Calculated properties

r²SCAN gives Ca4Sn2S3O5 (Pm) (remark: doubtful) a hole mass (harmonic mean over directions) of 0.865 m_e.
GGA-PBEsol predicts that ZrIrP (Pnma) has a density of states within about 0.4 eV of the Fermi level of 0.245 states/eV per atom, a shear modulus (Hill average) of 117.4 GPa, a Young's modulus (Hill average) of 302.7 GPa, a Poisson's ratio (Hill average) of 0.289, a longitudinal speed of sound in a polycrystal of 5.858 km/s and a transverse speed of sound in a polycrystal of 3.191 km/s.
EAM (force field) gives Co₂PtNi₂ (No. 12) a lowest optical phonon at the zone centre (negative if imaginary) of 133.6 cm⁻¹.
rVV10 predicts that Sb₄Te₃SeBr₄ (No. 156) has a shear modulus (Hill average) of 14.08 GPa, a Young's modulus (Hill average) of 35.95 GPa, an elastic constant C11 of 57.02 GPa, an elastic constant C12 of 17.24 GPa, an elastic constant C13 of 16.89 GPa and an elastic constant C33 of 33.28 GPa.
DFT-LDA gives an atomically thin sheet of TaPt₂S₂Se₄ (No. 8) (1 layer) (remark: doubtful: the k-mesh, or the interpolation on it, may be too coarse) a density of states within about 0.2 eV of the Fermi level of 0.507 states/eV per atom.
r2SCAN+D3(BJ)-ATM gives CuBiO₃ (0 0 1) (No. 14) (16.7 Å film) an electron affinity of 4.86 eV.
vdW-DF-cx predicts that Cr substituting for Ti in 1T-TiTe2 (P-3m1) (1 in 9) (remark: doubtful: it includes the strain energy of another functional's geometry) has a substitution energy of 1.88 eV.
r²SCAN gives the neutral Ge_Co defect (next to 1 Co, 6 Ge and 4 Ni) in Co₅Ni₂Ge₄ (No. 156) (33-atom cell) a density of states within about 0.4 eV of the Fermi level of 0.626 states/eV per atom, a spin polarisation near the Fermi level of -31.59 %, a net spin moment of the cell of 14.07 μB and a largest spin moment on one atom of 1.888 μB.
PET-OMat-S (machine-learned potential) gives Fe₂Co₄NiPd₃ (No. 1) a shear modulus (Hill average) of 62.18 GPa, a Young's modulus (Hill average) of 164.5 GPa, a highest zone-centre vibration of the computed cell of 262.2 cm⁻¹, an energy of mixing from FeCo2Ni2 and FeCo2Pd2 in the C2/m structure of 11.63 meV/atom, a Poisson's ratio (Hill average) of 0.323 and a longitudinal speed of sound in a polycrystal of 4.973 km/s.
GGA-PBEsol gives the (110) surface of Ti2CrRh (P4/mmm) (10.6 Å film) a magnetic moment of 0.34 μB per atom.
mTASK predicts that the neutral Seᵢ defect in ordered W₀.₇₅Mo₀.₂₅S₀.₅Se₁.₅ (No. 8) (24-atom cell) (remark: doubtful: the cells may differ in a second way, such as a distortion that only some of them made, so their differences needn't come from the stated change) has a calculated widest gap near the Fermi level of 0.728 eV and a calculated gap between filled and empty levels of 0.728 eV.
HSEsol+SOC gives a film with its surfaces parallel to the (101) planes of LaYAu₄ (about 10 Å thick, with Pd for the outermost Au) a density of states within about 0.2 eV of the Fermi level of 0.397 states/eV per atom.
LDA+U predicts that the In_Mn defect (6-fold site) in Mn₂HfSnO₆ (No. 146) (1 in 8) (remark: doubtful: the moment doesn't fit the electron count, so bands are partly filled on this k-mesh) has a net spin moment of the cell of 4.592 μB and a largest spin moment on one atom of 4.542 μB.
DFT-LDA gives HfWCr₄ (No. 216) a density of states within about 0.4 eV of the Fermi level of 1.068 states/eV per atom.
BLYP predicts that Pb5S4Te (Immm) has a calculated widest gap near the Fermi level of 0.305 eV and a calculated gap between filled and empty levels of 0.305 eV.
vdW-DF2 gives the neutral Va_N defect (next to 5 Ti and 1 V) in Ti₂VCN₂ (No. 107) (30-atom cell) a density of states within about 0.4 eV of the Fermi level of 0.548 states/eV per atom.
GGA-PBEsol predicts that Fe₂Zr₃Si₄ (0 1 0) (No. 12) (5.8 Å film) has a work function of 4.44 eV.
r2SCAN+D3(BJ)-ATM gives the neutral Nᵢ defect in Zr₅N₅O₂ (No. 12) (36-atom cell) a density of states within about 0.4 eV of the Fermi level of 0.088 states/eV per atom.
r²SCAN predicts that the Hg_Ag defect (8-fold site) in Ag₂CuAsO₄ (No. 1) (1 in 10) has a calculated widest gap near the Fermi level of 0.269 eV and a calculated gap between filled and empty levels of 0.187 eV.
GGA-PBEsol predicts that the Ta_Zn defect in stannite-type Cu₂ZnSnS₄ (1 in 4) has a substitution energy of 1.02 eV.
AM05 predicts that RbKZnGe (No. 38) has a volume of 32.6 Å³ per atom.
MS0 predicts that the S_Se defect (site 1 of 3) in MgZr₄Se₈ (No. 12) (1 in 16) (remark: doubtful: it includes the strain energy of another functional's geometry) has a substitution energy of -0.38 eV.
GGA-PBEsol gives the neutral V_Al defect (site 3 of 4) in InAl₂PAs₂ (No. 156) (48-atom cell, from the pure elements) a formation energy of 4.28 eV.
GGA-PBEsol gives the neutral V_Mg defect (site 3 of 3) in ordered Mg₂.₅Zn₀.₅Ag₂ (No. 123) (40-atom cell, from the pure elements) a formation energy of 1.09 eV.
GGA-PBEsol predicts that Pd2Pt7AuAg (Cm) has a formation energy of 0.02 eV per atom.
r²SCAN predicts that ordered CdSnSe₀.₂₅S₁.₂₅Te₀.₅ (No. 107) has a density of states within about 0.4 eV of the Fermi level of 0.126 states/eV per atom.
GGA-PBEsol gives the neutral V_Ni defect in LaNi₂GeN (No. 15) (30-atom cell) a density of states within about 0.4 eV of the Fermi level of 0.643 states/eV per atom.
BLYP predicts that the (10-10) surface of Sc3NiAu2 (P-3m1) (12.1 Å film) has a work function of 3.10 eV.
BEEF-vdW gives Hf₅In (101̄0) (No. 189) (14.1 Å film) a density of states within about 0.2 eV of the Fermi level of 1.102 states/eV per atom.
PET-OMat-S (machine-learned potential) gives the Ca_Mg defect (next to 12 Mg) in Mg₃Sc₂Ru (No. 123) (1 in 27) a substitution energy of 0.26 eV.
HSE predicts that the (10-10) surface of TaMnGe (P-62m) (11.1 Å film) (remark: doubtful) has a work function of 4.24 eV.
PET-OMat-S (machine-learned potential) gives the neutral Y_Ir defect in Y₄RuIr₂ (No. 166) (28-atom cell, from the pure elements) a formation energy of 3.70 eV.